Computed values

When cubic Ca4Po3Te [Pm-3m] (biaxially strained by +3.6% in the (001) plane) is calculated with LDA (VWN), the calculated direct band gap is 1.450 eV.